Computed values

Q: What does BEEF-vdW give for Sr6S5Se in #12?
A: The mh* (harmonic average over directions) is 0.551 m_e.

Q: What does PBEsol give for HHgOF in Pmn21 (remark: doubtful: the gap is so narrow that the bands may be inverted)?
A: The mh* (harmonic average over directions) is 1.308 m_e.